Calculated properties

Formula & Space group & Case & Theory & Remark & ΔEf [eV] \\
\hline
CdHg2Zn2Te5 & Cm, #8 & neutral vacancy on the Te sublattice (V_Te) (next to 2 Hg and 2 Zn), 30-atom cell, μi = μi(pure element) & r2SCAN+SOC & doubtful: it includes the strain energy of another functional's geometry & 1.62 \\
Mo2S3Se & P3m1 & neutral S vacancy (site 2 of 3), 24-atom cell, from the pure elements & optB88-vdW & doubtful: it includes the strain energy of another functional's geometry & 3.11 \\